AuScZnZr (P4mm)
functional: TM
D(E) averaged from about 0.2 eV below to about 0.2 eV above EF: 0.971 states/eV per atom
Fermi-surface average of vF: 2.384 10⁵ m/s

NiScSn (P6_3mc)
functional: DFT-PBEsol
D(E) averaged from about 0.2 eV below to about 0.2 eV above EF: 0.736 states/eV per atom
GH: 47.56 GPa
modulus of elasticity (Hill average): 124.0 GPa
elastic stiffness coefficient c11: 195.1 GPa
elastic stiffness coefficient c12: 112.3 GPa
elastic stiffness coefficient c13: 70.53 GPa

CoW (P4/mmm)
functional: SG4
D(E) averaged from about 0.2 eV below to about 0.2 eV above EF: 0.623 states/eV per atom
Fermi-surface average of vF: 5.084 10⁵ m/s
direction-averaged ωp: 6.388 eV
intraband plasma frequency ωp (E ∥ ab): 6.782 eV
free-carrier plasma energy in the c direction: 5.516 eV
ρ0λ averaged over transport directions: 7.734 10⁻¹⁶ Ω m²

La2GaAl2Ge (P-6m2)
functional: rev-vdW-DF2
D(E) averaged from about 0.2 eV below to about 0.2 eV above EF: 0.410 states/eV per atom
GH: 52.82 GPa
modulus of elasticity (Hill average): 126.2 GPa
elastic stiffness coefficient c11: 149.4 GPa
elastic stiffness coefficient c12: 40.21 GPa
elastic stiffness coefficient c13: 38.48 GPa

Rh5Ta3 (Cmmm), +1.6% (001) biaxial strain, out-of-plane dimension fixed
functional: DFT-HSE06
D(E) averaged from about 0.2 eV below to about 0.2 eV above EF: 0.457 states/eV per atom
elastic strain energy: 13.54 meV/atom
mean in-plane stress (negative in compression): 8.606 GPa

CaAlIn5 (P4/mmm)
functional: DFT-HSE06
D(E) averaged from about 0.2 eV below to about 0.2 eV above EF: 0.335 states/eV per atom

Al2AsGa2N3 (P3m1), pressure: 5 GPa
functional: DFT-PBEsol
D(E) averaged from about 0.2 eV below to about 0.2 eV above EF: 0.166 states/eV per atom

CuSr (R-3m)
functional: DFT-PBEsol
D(E) averaged from about 0.2 eV below to about 0.2 eV above EF: 0.560 states/eV per atom
Fermi-surface average of vF: 4.791 10⁵ m/s

SbSc2 (P4/nmm)
functional: DFT-HSE06
D(E) averaged from about 0.2 eV below to about 0.2 eV above EF: 0.695 states/eV per atom

L21 NbNi2Sn
functional: PBEsol+SOC
D(E) averaged from about 0.2 eV below to about 0.2 eV above EF: 0.601 states/eV per atom

C5Si2Ta2Zr (P3m1), in the unit cell of Ta2TiSi2C5
functional: OFR2
D(E) averaged from about 0.2 eV below to about 0.2 eV above EF: 0.350 states/eV per atom

L12 Co3Ti (Pm-3m)
functional: DFT-r2SCAN
remark: doubtful
D(E) averaged from about 0.2 eV below to about 0.2 eV above EF: 0.817 states/eV per atom
Fermi-surface average of vF: 2.819 10⁵ m/s
electron spin polarization in an energy window around EF: -92.64 %
maximum site-projected spin moment: 1.286 μ_B